formula & space group & system & theory & remark & ²⁹Si HFC A$_{xx}$ (principal value of smallest magnitude) [MHz] & middle principal silicon-29 HFC value by magnitude [MHz] & silicon-29 hyperfine interaction along the principal axis of strongest coupling [MHz] \\
\hline
elemental silicon-I & - & interstitial Ni adjacent to substitutional Al ($\mathrm{Ni_{i}}$–$\mathrm{Al_{Si}}$), charge 0, spin 1/2, about Cs symmetry, nucleus: Si with 1 Ni at 2.32 Å and 4 Si at 2.35 to 2.45 Å, 2.32 Å from the atom with the most spin & hybrid DFT (HSE06) & the isotropic part lacks core polarization & -1.55 & -1.90 & -31.7 \\
4H-SiC & P63mc & B on Si's site next to O on C's site, 4H polytype, charge 0, spin 1/2, on the hexagonal site of C and the quasi-cubic site of Si, about Cs symmetry, nucleus: Si with 1 O at 1.85 Å and 3 C at 1.85 to 1.86 Å, 3.6 Å from the atom with the most spin, mean of 2 alike & hybrid DFT (HSE06) & rough, as it's sensitive to the k-mesh; the isotropic part lacks core polarization & -13.6 & -14.3 & -25.3 \\
β-Si3N4 & P63/m & interstitial N, charge -2, spin 1/2, about C1 symmetry, nucleus: Si with 4 N at 1.70 to 1.76 Å, 2.89 Å from the atom with the most spin & hybrid DFT (HSE06) & this charge is never the stable one; the isotropic part lacks core polarization & 4.77 & 6.11 & 6.81 \\